Calculated properties

TiRuCoGa (F-43m) was studied in DFT-r2SCAN, where its density equals 8.882 g/cm3, its mean nearest-neighbour distance equals 2.564 Å, its unit-cell parameter a equals 5.921 Å and its average distance from the Ru site to its 8 nearest neighbors equals 2.564 Å.
Within DFT-r2SCAN, TaTi2Mo3 (P4/mmm) is found to have a density of 9.732 g/cm3, a mean nearest-neighbour distance of 2.748 Å, a unit-cell parameter a of 3.187 Å, a c-axis lattice parameter of 9.482 Å and an average distance from the Ti site to its 8 nearest neighbors of 2.747 Å.